First-principles data

r²SCAN+rVV10 gives P21/c Hf$_{0.5}$Zr$_{0.5}$O$_{2}$ co-doped with 12.5% Y and 6.25% Ti on the cation sublattice, charge-compensated by vacancies on 3.12% of O sites (stress-free, one quasi-random Hf13Zr13Y4Ti2O62 cell) a mean Born effective charge of Y of 3.98 e, a mean Born effective charge of Hf of 5.12 e, a mean Born effective charge of Zr of 5.20 e, a mean Born effective charge of Ti of 4.82 e and a mean Born effective charge of O of -2.58 e.

r²SCAN+rVV10 predicts that polar o-HfO$_{2}$ co-doped on the cation sublattice with Y (6.25%) and Ta (6.25%) ((001) film at -2% biaxial strain, one quasi-random Hf28Y2Ta2O64 cell) has a mean Born effective charge of Y of 4.02 e, a mean Born effective charge of Hf of 5.22 e, a mean Born effective charge of Ta of 6.19 e and a mean Born effective charge of O of -2.60 e.

r²SCAN+rVV10 gives Y-doped polar orthorhombic Hf$_{0.5}$Zr$_{0.5}$O$_{2}$ (Pca2₁) with Y on 12.5% of cation sites and charge-compensating vacancies on 3.12% of O sites ((111) film at -2% biaxial strain, one quasi-random Hf14Zr14Y4O62 cell) a mean Born effective charge of Y of 3.95 e, a mean Born effective charge of Hf of 5.16 e, a mean Born effective charge of Zr of 5.27 e and a mean Born effective charge of O of -2.61 e.

r²SCAN+rVV10 gives polar o-ZrO$_{2}$ (Pca21) with 12.5% Y on the cation sublattice in adjacent-site clusters and 3.12% compensating vacancies on the O sublattice (stress-free, Zr28Y4O62 cell) (remark: the polar phase is strongly distorted) a mean Born effective charge of Y of 3.97 e, a mean Born effective charge of Zr of 5.31 e and a mean Born effective charge of O of -2.66 e.

r²SCAN+rVV10 predicts that t-ZrO$_{2}$:Y (P42/nmc) with 6.25% Y on the cation sublattice and 1.56% charge-compensating V_O on the O sublattice (clamped to the polar phase's (111) plane at 0% biaxial strain, in its own lowest orientation, one quasi-random Zr30Y2O63 cell) has a mean Born effective charge of Y of 3.99 e, a mean Born effective charge of Zr of 5.41 e and a mean Born effective charge of O of -2.70 e.

r²SCAN+rVV10 gives tetragonal (P42/nmc) Hf0.5Zr0.5O2 with Y on 6.25% of the cation sites and compensating vacancies on 1.56% of the O sites (clamped to the polar phase's (001) plane at +2% biaxial strain, in its own lowest orientation, one quasi-random Hf15Zr15Y2O63 cell) (remark: the tetragonal cell is distorted, and is tetragonal only on average) a mean Born effective charge of Y of 3.90 e, a mean Born effective charge of Hf of 5.06 e, a mean Born effective charge of Zr of 5.16 e and a mean Born effective charge of O of -2.56 e.